Computed values

carbon ditelluride (P4_2/mnm, no. 136), at 2 GPa by r2SCAN+D3(BJ) → a 6.540 Å, lattice parameter c 4.315 Å, crystallographic density D_x 4.808 g/cm³, nearest-neighbor distance averaged over all atoms 1.903 Å, d_min(C–first shell) 1.903 Å, distance from carbon to the furthest atom in its first coordination sphere 1.903 Å
Cs2GeI4 (I4/mmm) by r²SCAN (remark: without LO-TO splitting) → maximum zone-center phonon frequency (no LO-TO splitting) 88 cm⁻¹
TiPdNiGa intermetallic (F-43m, no. 216) by GGA-PBEsol → formation energy -0.59 eV/atom
CsLaCdCl6 (P312) by r2SCAN0 → calculated E_gap 6.65 eV